Computed values

PbPdS2 (space group Imma) was studied in PW91, where its formation energy equals -0.45 eV/atom.
Na3SbSeS3 (space group R3m) was studied in DFT (LDA), where its hole mass (harmonic mean over directions) equals 0.875 m_e.
intermetallic Ni$_{2}$AuSn (space group F$\bar{4}$3m) was studied in MACE-MPA-0 (machine-learned potential), where its elastic constant C11 equals 106.9 GPa, its elastic constant C12 equals 151.9 GPa and its elastic constant C44 equals 38.09 GPa.
the niobium cobalt palladium germanide Nb$_{3}$CoPd$_{2}$Ge$_{3}$ (space group Amm2) was studied in optB88-vdW (remark: doubtful: it includes the strain energy of another functional's geometry), where its formation energy equals -0.40 eV/atom.
Pb$_{7}$S$_{5}$Te$_{2}$ (space group C2/m) was studied in DFT (LDA) (remark: doubtful: it includes the strain energy of another functional's geometry), where its formation energy equals -0.50 eV/atom.
calcite-type aluminium orthoborate was studied in GW (G0W0 from PBE), where its computed smallest direct gap equals 8.722 eV.
Within MACE-MPA-0+D3(BJ) (machine-learned potential), the gallium aluminum oxide GaAl$_{3}$O$_{6}$ (space group R$\bar{3}$) ((0001)-plane biaxial strain: +1%) is found to have an energy relative to the unstrained cell of 3.133 meV/atom and a mean in-plane stress, positive in tension of 5.297 GPa.
intermetallic Al$_{3}$Ni$_{2}$ (space group R$\bar{3}$m) was studied in PET-OMat-S (machine-learned potential), where its volume equals 13.6 Å³/atom.
Within DFT-PBEsol, Pb3SnNb2O9 (space group P4/mmm) is found to have a density of states within about 0.4 eV of the Fermi level of 0.296 states/eV per atom.
the cadmium platinum hydride CdPtH$_{6}$ (space group R$\bar{3}$) (at 6 GPa) was studied in DFT-PBEsol, where its hole mass (harmonic mean over directions) equals 0.495 m_e.
the zirconium titanium nitride ZrTi$_{3}$N$_{4}$ (space group Cmmm) ((001)-plane biaxial strain: +0.8%) was studied in DFT (r2SCAN), where its volume equals 10.3 Å³/atom.
CuAu-ordered Ga$_{2}$AsP (space group P$\bar{4}$m2) was studied in DFT-PBE (remark: doubtful), where its static dielectric constant equals 15.2.
Measurements on NaCl (Fm-3m) find a density of 2.165 g/cm³ (printed as relative density) and a = 5.6 Å (rocksalt (B1), possibly corrected for zero-point motion). Within DFT (r2SCAN), rock-salt NaCl (space group Fm$\bar{3}$m) is found to have a density of 2.218 g/cm³, a mean distance to the nearest neighbour of 2.797 Å, a lattice constant a of 5.594 Å and a mean distance from the Na site to its 6 nearest neighbours of 2.797 Å.
AsTe (space group Fm$\bar{3}$m) (uniaxial strain ε = +2.4% along [111]) was studied in DFT-PBE, where its lattice constant a equals 5.933 Å, its density equals 6.445 g/cm³, its mean distance to the nearest neighbour equals 2.967 Å, its shortest distance from As to its first shell of neighbours equals 2.967 Å, its longest distance from As to its first shell of neighbours equals 2.967 Å and its mean transverse strain equals -0.958 %.
Within DFT (LDA), W$_{3}$NbS$_{2}$Se$_{6}$ (space group P3m1) is found to have a density of states within about 0.4 eV of the Fermi level of 0.236 states/eV per atom.
the indium gallium aluminum nitride InGa$_{4}$AlN$_{6}$ (space group P3m1) was studied in PET-OMat-S (machine-learned potential), where its volume equals 12.2 Å³/atom.